Simulation summary

| Compound | System | Theory | Remark | (-1/0) level relative to the valence band maximum [eV] | (-1/0) level's depth below the conduction band minimum [eV] |
|---|---|---|---|---|---|
| GaSb | C interstitial | DD-RSH-CAM | an unsure finite-size correction; a lower state may be missing; spin-orbit coupling matters here, and is left out; not converged with the cell's size; this method missed its lab check | 0.69 | 0.33 |